First-principles data

HSE06 predicts that Ag2Al3Sr in P6/mmm has a density of states within about 0.4 eV of the Fermi level of 0.232 states/eV per atom.
v2-sregTM gives Ir2Y5 in C2/c a density of states within about 0.4 eV of the Fermi level of 1.001 states/eV per atom.
HSE06 predicts that Ca2GeIr2Si in P4mm has a density of states within about 0.4 eV of the Fermi level of 0.387 states/eV per atom.
optB88-vdW gives Pd-site Cd (5-fold site) in Ba2Ga4Pd3Pt in C222 (1 out of 9) a density of states within about 0.4 eV of the Fermi level of 0.523 states/eV per atom.
PBEsol gives AlCo3Cu in P2/m a density of states within about 0.4 eV of the Fermi level of 1.093 states/eV per atom, a spin polarisation near the Fermi level of -49.58 %, a largest spin moment on one atom of 1.588 μB and an energy of mixing from Cu4Al and Co4Al in the R-3m structure of 56.06 meV/atom.
WC gives Co4Fe6NiPd in P4mm a density of states within about 0.4 eV of the Fermi level of 0.934 states/eV per atom, a spin polarisation near the Fermi level of -63.61 % and a largest spin moment on one atom of 2.819 μB.
SG4 predicts that vanadium-site Mn in AuPdS4V2 in P-3m1 (1 out of 8) has a density of states within about 0.4 eV of the Fermi level of 0.405 states/eV per atom.
HSE12 predicts that Al-site Hg in AlInTe3 in R3m (1 out of 7) (remark: doubtful: the result may have an error that comes from the set-up or the analysis) has a density of states within about 0.4 eV of the Fermi level of 0.314 states/eV per atom.
mBEEF gives Ti2NbMo5 in I4/mmm a density of states within about 0.4 eV of the Fermi level of 0.952 states/eV per atom.
PBEsol gives B-site Se in α-molybdenum diboride (6.25% Se substitution) a density of states within about 0.4 eV of the Fermi level of 0.305 states/eV per atom.
N12 predicts that P substituting for Te (site 2 of 2) in Sn2AsTe in P-3m1 (1 in 9) has a density of states within about 0.4 eV of the Fermi level of 0.480 states/eV per atom.
SOGGA gives Tl-site Pb in Li2Tl in Cmcm (1 out of 12) a density of states within about 0.4 eV of the Fermi level of 0.275 states/eV per atom.
optB88-vdW gives Al-site Zn (next to 10 Al and 2 Ni) in nickel trialuminide in Pmmm (1 out of 24) a density of states within about 0.4 eV of the Fermi level of 0.378 states/eV per atom.
r2SCAN gives CdIn11Sc2Y2 in Cm (closely spaced dopants) a density of states within about 0.4 eV of the Fermi level of 0.399 states/eV per atom.
HSE12s gives Fe4Ge2Hf in P42/mnm a density of states within about 0.4 eV of the Fermi level of 0.415 states/eV per atom, a spin polarisation near the Fermi level of -58.51 % and a largest spin moment on one atom of 3.218 μB.
HISS predicts that a neutral Cu vacancy (site 2 of 2) in La4Cu3S4O4 in Fmm2 (30-atom cell) (remark: doubtful: the run may have ended in a false, metastable or unconverged electronic or spin state) has a density of states within about 0.4 eV of the Fermi level of 0.302 states/eV per atom.
HSE12s gives In substituting for Al in Ag4Zn2Al in Cmmm (1 in 4) (remark: doubtful) a density of states within about 0.4 eV of the Fermi level of 0.242 states/eV per atom.
PBEsol gives Ag-site Pb (13-fold site) in Ag2Cu in P4/nmm (1 out of 16) a density of states within about 0.4 eV of the Fermi level of 0.288 states/eV per atom.
PBEsol predicts that W substituting for Ta in TaCo3 in I4/mmm (1 in 8) has a density of states within about 0.4 eV of the Fermi level of 1.206 states/eV per atom, a spin polarisation near the Fermi level of -25.05 %, a net spin moment of the cell of 15.22 μB and a largest spin moment on one atom of 0.908 μB.
HSE06 predicts that a neutral Cu-on-Ir antisite (next to 4 Cu and 8 Ir) in Ir3Cu in C2/m (36-atom cell) has a density of states within about 0.4 eV of the Fermi level of 0.572 states/eV per atom.
r2SCAN predicts that a neutral Fe-on-Ni antisite defect (site 1 of 3) in CoFe3Ni8 in Cmmm (24-atom supercell) has a density of states within about 0.4 eV of the Fermi level of 0.557 states/eV per atom, a spin polarisation near the Fermi level of -51.21 %, a net spin moment of the cell of 34.88 μB and a largest spin moment on one atom of 3.135 μB.
vdW-DF-cx gives Ti-site Pt in 1T-titanium ditelluride in P-3m1 (1 out of 9) a density of states within about 0.4 eV of the Fermi level of 0.531 states/eV per atom.
vdW-DF-cx predicts that Pd substituting for Ag (4-fold site) in Sr2Ag3InBi4 in C222 (1 in 9) has a density of states within about 0.4 eV of the Fermi level of 0.321 states/eV per atom.
r2SCAN predicts that Bi3Se2Te2 in C2/m has a density of states within about 0.4 eV of the Fermi level of 0.362 states/eV per atom, a shear modulus (Hill average) of 9.60 GPa, a Young's modulus (Hill average) of 25.85 GPa and a Poisson's ratio (Hill average) of 0.347.